First-principles data

| compound | system | theory | remark | result |
|---|---|---|---|---|
| monoclinic hafnia | chromium on the hafnium site (Cr_Hf), charge -1, spin 3/2, about C1 symmetry, nucleus: O with 3 Hf at 2.07 to 2.12 Å, 2.75 Å from the atom with the most spin | HSE06 hybrid DFT | - | smallest-magnitude principal value of the ¹⁷O hyperfine tensor -2.05 MHz; intermediate-magnitude principal value of the ¹⁷O hyperfine tensor -2.12 MHz; largest-magnitude principal value of the ¹⁷O hyperfine tensor -5.34 MHz; core contribution to the ¹⁷O Fermi contact term 0.50 MHz |
| tetragonal P42/nmc HfO2 with Ti substituting 12.5% of the cations | stress-free, one quasi-random Hf28Ti4O64 cell | DFT (PBEsol) | the same calculation in r2SCAN+rVV10 missed its lab check; the tetragonal cell is distorted, and is tetragonal only on average | ΔE vs. Pca2_1 37.6 meV per formula unit |
| antipolar Pbca HfO2 co-doped with 12.5% Gd and 6.25% Ge on the cation sublattice and charge-compensated by 3.12% vacancies on the O sublattice | stress-free, one quasi-random Hf26Gd4Ge2O62 cell | r2SCAN meta-GGA | not checked against measurements; a more distorted form of the stress-free antipolar phase is lower | ΔE vs. Pca2_1 7.6 meV per formula unit |
| gas-phase dissociative electron attachment e⁻ + Ir(allyl)(CO) → Ir(CO)⁻ + allyl | - | B2GP-PLYP-D3(BJ)//ωB97X-D3(BJ) | not checked against measurements | thermodynamic threshold energy at 0 K 1.66 eV |
| aluminum nitride | palladium interstitial (Pd_i), with the pure elements as reservoirs | HSE06 hybrid DFT | a lower state may be missing; a hybrid suits this metal reservoir poorly; not checked against measurements | formation energy in the -2 charge state with the Fermi level at the valence band maximum 17.41 eV |
| gas-phase abstraction Rh(acac)(cod) + H → Rh(cyclo[CH2CH2CHCHCH2CHCHCH])(acac) + H2 | acac: acetylacetonate, cod: 1,5-cyclooctadiene | ωB97X-D3(BJ) | - | first reactant's reacting C–H bond length 1.11 angstrom; MBO(C–H) for the reacting bond in the first reactant 0.94; net charge on the Rh atom in reactant 1 by Hirshfeld partitioning 0.34 e; net atomic charge on the first reactant's reaction-site C from Hirshfeld population analysis -0.07 e |
| clean (100)-oriented TiN surface | reaction [C2H3O2]* + Mo(C6H6)2 → [C2H3O2]Mo(C6H6)* + C6H6 at a full inhibitor layer of acetic acid (bound by AcOH → C2H3O2* + ½ H2; 5.6 per nm²), 1.78 nm² cell | rev-vdW-DF2//r²SCAN+rVV10 | not checked against measurements; from a constrained structure, not a true saddle | transition-state energy relative to the adsorbed state 3.85 eV |
| rock salt GaN with Ca on 8.33% of the cation sites and Ge on 8.33% of the cation sites | stress-free, one quasi-random Ga40Ca4Ge4N48 cell | HSE06 on r²SCAN+rVV10 geometries | not checked against measurements | valence band top measured from that of the wurtzite phase, using anion alignment 0.00 eV; shift of the conduction band minimum from its wurtzite-phase value, referenced to the anions -0.45 eV |
| monoclinic zirconium dioxide | vacancy on the zirconium sublattice (V_Zr), charge -3, spin 1/2, about C1 symmetry, nucleus: Zr with 7 O at 2.07 to 2.25 Å, 3.2 Å from the atom with the most spin | HSE06 hybrid DFT | this charge is never the stable one | e²qQ/h (⁹¹Zr) -20.0 MHz; asymmetry parameter η 0.29; integrated spin magnetization in the atom's Voronoi volume -0.003 electrons; PAW-sphere s spin population of the atom -0.001 electrons; d contribution to the site's PAW-sphere spin magnetisation -0.002 electrons |
| NH2N* → NHN* + H* on Ru(10-11) | - | rev-vdW-DF2 | not checked against measurements | reaction energy at infinite separation of the adsorbed species -0.73 eV |
| bare RuAl(110) | surface Ru atom (bonded to 6 Al and 4 Ru, and to Xe of the adsorbate; level with the adsorbate-free surface's top heavy atom) beside reacted XeF2 (split into Xe (on Ru), F (on Al) and F (on Al and Ru)), coverage 1.00 per nm² | r²SCAN ΔSCF on r²SCAN+rVV10 geometries | its lab check passed, but had no case like this; other products may be lower | Ru 3d5/2 relative binding energy (substrate line set to zero) -0.09 eV; initial-state term of ΔEB(Ru 3d5/2) relative to the substrate line 0.00 eV; final-state term of ΔEB(Ru 3d5/2) relative to the substrate peak -0.09 eV |
| gas-phase reaction Al(N(CH3)2)2(iPr-amd) → AlH(N(CH3)2)(iPr-amd) + CH3NCH2 | iPr-amd: N,N'-diisopropylacetamidinate | PBE0-D3(BJ) | the same calculation in ωB97M-V missed its lab check on main-group barriers | activation enthalpy ΔH‡ at 298 K, one step 213.5 kJ mol⁻¹; one-step entropy of activation (298 K, 1 bar) -17 J/(mol K) |
| bilayer of WSSe (Se-W-S from the bottom) on MoSSe (Se-Mo-S from the bottom) in AbA CbC stacking | sites lettered from the bottom, anions in capitals, strained to a common lattice | DFT-LDA | not checked against measurements | energy measured from that of the AbA BaB registry 31.89 meV per unit cell; vertical distance between the nearest atomic planes of adjacent layers 3.108 angstrom; potential step ΔV (upper minus lower vacuum) -1248.4 mV; interlayer shear mode frequency in the rigid-layer approximation 12.6 1/cm; out-of-plane rigid-layer mode frequency 26.0 1/cm |
| Σ3 (110) twist grain boundary in CsCl-type NiAl | - | DFT (PBEsol) | not checked against measurements | GBE (grain boundary energy) 0.509 J/m^2 |
| aqueous-phase reaction of [Sc(HO2)2(H2O)4]⁺ with HO2⁻ giving [Sc(HO2)3(H2O)3] + H2O | ligand, in any protonation state: peroxide | PBE0-D3(BJ)/SMD//B3LYP-D4 with 12 explicit outer waters | the same calculation in ωB97M-V/SMD missed its lab check; the method's mean absolute error on like measurements is 2.2 log units | binding constant expressed as log10 K at 25 °C 2.9 |
| gaseous Ru(OAc) | name: (acetato)ruthenium | PBE0-D3(BJ)//ωB97X-D3(BJ) | not checked against measurements | VIE 7.81 eV; adiabatic IE 7.33 eV; AEA 0.98 eV |